Formula, Symmetry, System, measured, Method, Remark, Surface energy [J/m^2]
Ga2AlNAs2, I-4m2, "(100) facet, 3.7 Å thick film", -, LDA, doubtful: it includes the strain energy of another functional's geometry, 0.73
In3P2As, Imm2, "(100) surface, 4.2 Å film", -, r²SCAN, -, 0.54
MgPtO2, R-3m, "(11-20) facet, 7.4 Å thick film", -, GGA-PBE, -, 0.85
Zr3Ta2C5, R-3m, "(100) facet, 5.6 Å thick film", -, GGA-PBE, -, 3.98
CoCuGe2, Pmn2_1, "(100) facet, 3.5 Å thick film", -, PET-OMat-S (machine-learned potential), -, 1.06
ordered Sc0.6Al0.4N, C2/m, "(100) facet, 13.2 Å thick film", -, SevenNet-0 (machine-learned potential), -, 2.34
Al2AsBi, R3m, "(11-20) facet, 6.3 Å thick film", -, LDA, -, 0.64
alpha-Zr, P6_3/mmc, "(10-11) facet, 12.1 Å thick film", "Zr (α (hcp), P63/mmc): mean surface energy = 1.9 J/m²", GGA-PBE, doubtful: it includes the strain energy of another functional's geometry, 1.58
rutile TiO2, P4_2/mnm, "(100) facet, 9.2 Å thick film", "TiO2 (rutile, P42/mnm): mean surface energy = 2.2 J/m² (calorimetry)", PET-OMat-S (machine-learned potential), -, 0.59
cubic Na3SbSe4, I-43m, "(001) surface, 11.1 Å film", -, r2SCAN+D4, doubtful: it includes the strain energy of another functional's geometry, 0.30
CsLuS2, P6_3/mmc, "(11-20) facet, 9.9 Å thick film", -, PBEsol+D3, doubtful: it includes the strain energy of another functional's geometry, 0.83
Co2Pd, P-3m1, "(11-20) surface, 3.9 Å film", -, LDA, doubtful: it includes the strain energy of another functional's geometry, 2.79
half-Heusler ZrNiSn, F-43m, "(110) surface, 4.3 Å film", -, LDA, -, 2.03
ordered Cd0.5Zn0.5Se, Cm, "(010) facet, 4.1 Å thick film", -, LDA, doubtful: it includes the strain energy of another functional's geometry, 0.45
Mn3Sn, P6_3/mmc, "(0001) facet, 8.6 Å thick film", -, LDA, doubtful: it includes the strain energy of another functional's geometry, 2.35
BaSrCuO3, Imm2, "(010) facet, 8.0 Å thick film", -, LDA, -, 0.91